formula & system & functional & remark & mean length of the stretching bonds [Å] \\
\hline
amorphous SiO$_{2}$ with a surface OH density of 4.1 nm⁻² & band of the C-C stretch of CH3 bonded to C (mixed with the rock of CH3 bonded to C; the higher in wavenumber of 2 such; 2 modes per cell) at the reacting site after the step O-H* + SiMe3(NEt2) → O-SiMe2(NEt2)* + CH4, cell area 1.5 nm² & GGA-PBEsol & one small patch, and a learned potential made the glass; the product may have lower forms & 1.520 \\